First-principles data

[r2SCAN] CaRh2Ge2 in I4/mmm: elastic shear modulus = 63 GPa, E-modulus = 160 GPa